DFT results

gas-phase dissociative electron attachment e⁻ + Mg(OMe) → Mg + OCH3⁻ by CCSD(T)//ωB97X-D3(BJ) (remark: not checked against measurements) → thermochemical onset at 0 K 1.02 eV
gas-phase dissociative electron attachment e⁻ + MoCp2Me → MoCpMe⁻ + Cp by PBE0-D3(BJ)//ωB97X-D3(BJ) (remark: not checked against measurements) → thermochemical onset at 0 K 3.70 eV
gas-phase dissociative ionization e⁻ + Rh(allyl)3 → Rh(allyl)2⁺ + allyl + 2 e⁻ by ωB97M-V//ωB97X-D3(BJ) (remark: not checked against measurements) → thermochemical onset at 0 K 8.31 eV
CH₂F⁺ + F + 2e⁻ channel in electron ionization of gaseous CH₂F₂ by ωB97M-V//ωB97X-D3(BJ) → thermochemical onset at 0 K 14.05 eV
gas-phase dissociative ionization e⁻ + Sn(nBu)Cl2 → SnCl2⁺ + nBu + 2 e⁻ by PBE0-D3(BJ)//ωB97X-D3(BJ) (remark: not checked against measurements) → thermochemical onset at 0 K 10.77 eV
gas-phase dissociative electron attachment e⁻ + SiCl4(PMe3) → SiCl3(PMe3) + Cl⁻ by ωB97M-V//ωB97X-D3(BJ) (remark: not checked against measurements) → thermochemical onset at 0 K 0.65 eV
gas-phase dissociative ionization e⁻ + PEt → P + C2H5⁺ + 2 e⁻ by r²SCAN-D4//ωB97X-D3(BJ) (remark: not checked against measurements) → thermochemical onset at 0 K 10.80 eV
the gas-phase dissociative ionization e⁻ + HfH2F → HfH2⁺ + F + 2 e⁻ by CCSD(T)//ωB97X-D3(BJ) (remark: not checked against measurements; a structure keeps a stray imaginary mode) → thermochemical onset at 0 K 14.13 eV
dipolar dissociation (DD) channel e⁻ + Cr(PF₃)₂ → [PF₃]⁻ + [Cr(PF₃)]⁺ + e⁻ (gas phase) by ωB97M-V//ωB97X-D3(BJ) (remark: not checked against measurements) → thermochemical onset at 0 K 6.61 eV
gas-phase dissociative ionization e⁻ + MgCp(NHMe) → Mg(NHMe)⁺ + Cp + 2 e⁻ by ωB97M-V//ωB97X-D3(BJ) (remark: not checked against measurements) → thermochemical onset at 0 K 10.54 eV
the gas-phase dissociative ionization e⁻ + GeMe3(NMe2) → GeMe3⁺ + NMe2 + 2 e⁻ by ωB97M-V//ωB97X-D3(BJ) (remark: not checked against measurements) → thermochemical onset at 0 K 9.47 eV
dipolar dissociation (DD) channel e⁻ + ZrCl(NH₂)₂ → [NH₂]⁻ + [ZrCl(NH₂)]⁺ + e⁻ (gas phase) by PBE0-D3(BJ)//ωB97X-D3(BJ) (remark: not checked against measurements) → thermochemical onset at 0 K 10.46 eV
gas-phase dissociative electron attachment e⁻ + Si(iBu)F2 → SiF2⁻ + iBu by ωB97M-V//ωB97X-D3(BJ) (remark: not checked against measurements) → thermochemical onset at 0 K 1.30 eV
gas-phase dissociative ionization e⁻ + c-C5HF7 → C5F7⁺ (SMILES FC1=[C]C(F)(F)C(F)(F)C1(F)F) (rearranged) + H + 2 e⁻, parent molecule: 1,3,3,4,4,5,5-heptafluorocyclopentene by ωB97M-V//ωB97X-D3(BJ) → thermochemical onset at 0 K 13.01 eV
gas-phase dissociative electron attachment e⁻ + (CH2SiCl2)2 → C2H3Cl4Si2⁻ (SMILES Cl[Si]1(Cl)[CH][Si](Cl)(Cl)C1) + H, parent molecule: 1,1,3,3-tetrachloro-1,3-disilacyclobutane by B2GP-PLYP-D3(BJ)//ωB97X-D3(BJ) (remark: not checked against measurements) → thermochemical onset at 0 K 0.94 eV
gas-phase ion-pair formation e⁻ + Hf(vinyl)(OMe)3 → Hf(vinyl)(OMe)2⁺ + OCH3⁻ + e⁻ by r²SCAN-D4//ωB97X-D3(BJ) (remark: not checked against measurements) → thermochemical onset at 0 K 9.39 eV